First-principles data

fully OH-capped 4H-SiC(0001) surface, one OH per topmost Si, ordered monolayer of the silanetriol C6H8O3Si (O-H* + R-Si(OH)3 → O-Si(OH)2R* + H2O, R = phenyl), surface density 3.49 molecules per nm², 2 in each cell by BEEF-vdW on rev-vdW-DF2 geometries (remark: this kind of calculation missed its lab check; on the hexagonally stacked one of this polytype's two terraces; such changes were mostly too negative; the silanes aren't cross-linked; the uncoated slab has two close forms, which differ in work function) => work function change upon coating (vacuum level shift, no band bending) -0.07 eV
amorphous gallium zinc oxide with an atomic Ga:Zn ratio of 1:1, O atom (of a hydroxyl; neighbours Zn at 1.94 Å (which has 4 O), Zn at 2.05 Å (6 O); H at 0.975 Å; 0.97 Å from the defect) at interstitial H (charge -1; as a hydroxyl; nearest metals Zn at 2.2 Å, Zn at 2.5 Å, Ga at 2.7 Å, Ga at 2.8 Å and Ga at 3.0 Å) by LAK ΔSCF on r2SCAN geometries (remark: a learned potential made the glass; metals trap two of the electrons; without the cell's charged background, about 0.2 eV higher per unit of positive charge) => XPS chemical shift ΔEb of the O 1s level relative to its mean in the defect-free film 0.59 eV
amorphous indium zinc oxide with an atomic In:Zn ratio of 1:2, In atom (with a share of the trapped electrons; neighbours O at 2.05, 2.13 and 2.23 Å; nearest metal Zn at 2.63 Å; 3.57 Å from the defect) at interstitial H (charge -1; as a hydroxyl; nearest metals Zn at 2.5 Å, In at 2.8 Å, Zn at 2.9 Å, Zn at 3.1 Å and In at 3.1 Å) by HSE06 ΔSCF on r2SCAN geometries (remark: not checked against measurements; a learned potential made the glass; it may ionize in a larger cell; metals trap two of the electrons, and in HSE06 such forms are almost never as stable as charge +1; without the cell's charged background, about 0.2 eV higher per unit of positive charge) => XPS chemical shift ΔEb of the In 3d level relative to its mean in the defect-free film -0.72 eV
bare Cu(111) surface, Sb atom (bonded to 3 N, and to 2 Cu of the surface) of intact adsorbed Sb(NMe2)3, coverage = 1.14/nm2 by r2SCAN ΔSCF on r2SCAN+rVV10 geometries (remark: not checked against measurements) => core-level Sb 3d5/2 binding-energy shift (relative to Sb bonded to 3 N in gaseous Sb(NMe2)3, after adding the adsorbate-free surface's work function) -1.93 eV, initial-state part of the Sb 3d5/2 shift (relative to Sb bonded to 3 N in gaseous Sb(NMe2)3, after adding the adsorbate-free surface's work function) 0.89 eV, final-state (screening) part of the Sb 3d5/2 shift (relative to Sb bonded to 3 N in gaseous Sb(NMe2)3, after adding the adsorbate-free surface's work function) -2.82 eV
amorphous mixed oxide of indium, gallium and zinc in the atomic proportions 5:1:3, O atom (neighbours Ga at 1.89 Å (which has 4 O), Zn at 2.02 Å (4 O), In at 2.24 Å (6 O), In at 2.35 Å (5 O); 3.54 Å from the defect) at an O vacancy with one H 3.7 Å away (charge +1; as H on metal; the missing O was bonded to 3 In and 1 Zn; the metals nearest to the vacant site are Zn at 1.6 Å, In at 2.1 Å, In at 2.6 Å, Zn at 3.0 Å and In at 3.0 Å) by r²SCAN (remark: not checked against measurements; a learned potential made the glass; without the cell's charged background, about 0.2 eV higher per unit of positive charge; with the core hole its sign may differ) => initial-state O 1s binding energy relative to the average for oxygen in the defect-free film 0.09 eV, initial-state contribution to the O 1s binding energy shift, referenced to the same atom with no defect present 0.73 eV
Si(111), with one Cl on each top Si atom, etch step (*Si)2SiCl2 + F(g) → (*Si)SiCl2F + *Si• (F• breaking the Si-Si back bond; once the site has reacted with 1 Cl2), 1.15 nm² cell by HSE06-D3(BJ)//r2SCAN+rVV10 with a ωB97M-V cluster correction (remark: not checked against measurements; an adsorbed atom starts beneath the surface; includes the strain of a crowded layer) => reactant adsorption energy before reaction (negative means binding) -0.18 eV
quartz (silica) (#154), complex of aluminum substituting for silicon and fluorine at an interstitial site (Al(Si)–F(i)), total spin moment of 0 μB in the 0 charge state and 1 μB in the -1 charge state by HSE06 (remark: the same atoms are lower as another defect) => offset ΔQ of the potential energy curve minima for charge states 0 and -1 9.82 amu^½ Å, maximum ionic displacement between the 0 and -1 charge states 1.84 angstrom
HCOO on Ir(111) with 2.9 preadsorbed CH2CHCH2 per nm², in-plane cell area 1.03 nm² by r2SCAN+rVV10//rev-vdW-DF2 (remark: the same calculation in rev-vdW-DF2 missed its lab check on clean surfaces) => formation energy (gas-phase references: H2O, CH4, H2) 1.10 eV, ΔE_ads relative to the clean surface (positive = weaker adsorption) -0.03 eV
gaseous GaMe(Me-amd), name: (N,N'-dimethylacetamidinato)(methyl)gallium by G0W0@ωB97X-D3(BJ)//ωB97X-D3(BJ) (remark: not checked against measurements) => EB of occupied level 1 (numbered from the HOMO, degenerate levels grouped) 6.5 eV, EB of occupied level 2 (numbered from the HOMO, degenerate levels grouped) 8.1 eV, EB of occupied level 3 (numbered from the HOMO, degenerate levels grouped) 9.4 eV, EB of occupied level 4 (numbered from the HOMO, degenerate levels grouped) 9.8 eV, EB of occupied level 5 (numbered from the HOMO, degenerate levels grouped) 10.9 eV, EB of occupied level 6 (numbered from the HOMO, degenerate levels grouped) 11.8 eV
the aqueous oxidation of the Si-Ge bond of SiH2(GeH3)-GeH3 (a cluster model of SiGe) by H2O2, 1 further explicit water, etchant at 1 mol/L, one-step oxidation by ωB97M-V/SMD//B3LYP-D4 (remark: this method missed its lab check; ωB97M-V's barriers for Ge and SiGe are far above those from measured etch rates) => gas-phase electronic contribution to ΔG‡ at 25 °C 129.6 kJ mol⁻¹, continuum solvation contribution to ΔG‡ at 25 °C -37.2 kJ mol⁻¹, zero-point energy contribution to the Gibbs free energy of activation at 25 °C 2.0 kJ mol⁻¹, thermal enthalpy contribution to the Gibbs free energy of activation at 25 °C -0.6 kJ mol⁻¹, contribution of the entropy of activation to ΔG‡ at 25 °C (−TΔS‡) 46.0 kJ mol⁻¹
bare bixbyite In2O3(111), ligand transfer O* + POCl3 → O-POCl2* + Cl*, which hands Cl to a top In atom (originally bonded to 5 O), 1.78 nm² cell by HSE06-D3(BJ)//r2SCAN+rVV10 (remark: not checked against measurements; the ligand ends on another atom) => reaction energy relative to the separated reactants -3.33 eV, E_rxn at the lowest-energy site found, separated reactants → product -3.63 eV
GaP (F-43m) at a substitutional Ge doping level of 3.9×10²⁰ cm⁻³ (P-site dopant fraction x = 1.56%), without spin-orbit coupling, periodic arrangement of neutral dopant atoms, undoped bulk r2SCAN cell dimensions by r²SCAN (remark: not checked against measurements; one dopant per cell can't show mixed charge states) => number of free holes per dopant atom 1
Nb in place of Hf at the 180° domain wall on (100) in polar orthorhombic (Pca21) HfO2, with the tetragonal pattern reversed and the polar layers in register, charge +1, defect at (0, 0, 0) of the non-polar parent's cell, one defect per 51 Å² of wall, wall moving with oxygen crossing the cation plane by r2SCAN on r2SCAN+rVV10 geometries (remark: not checked against measurements) => intrinsic domain-wall motion barrier (no defect) for the same wall area 0.090 eV
aqueous [Ru(SO4)2(OH)(H2O)3]²⁻, octahedral, doublet, ligand bound by 2 sulfuryl O; ligand, in any protonation state: sulfate by ωB97M-V/SMD//B3LYP-D4 with 12 explicit outer waters => intrinsic atomic orbital charge summed over the explicit outer waters -0.38 e
Pca2_1 Hf0.5Zr0.5O2 (001) slab in vacuum (8 cation layers), adsorbate-free, polar axis c, Hf and Zr ordered in alternate layers, +/− faces defined by the as-cleaved polarization by r2SCAN+rVV10 (remark: this method missed its lab check; the film left that phase as it relaxed, and what it became depends on the search) => (d_7,8 − d_bulk)/d_bulk for cation planes numbered from the +P face 4.9 %
rhombohedral lanthanum aluminate (#167), interstitial beryllium (Be(i)) diffusion, path: the lowest for long-range travel, charge +2 by r²SCAN (remark: not checked against measurements) => diffusion energy barrier 1.11 eV